formula & system & theory & minimum adsorbate–surface H–Co distance [Å] \\
\hline
atomic H on Co/Si-terminated CoSi(100) precovered with 1.9 cyclopentadienyl (Cp) groups per nm² & surface cell area 1.56 nm² & rev-vdW-DF2 & 1.51 \\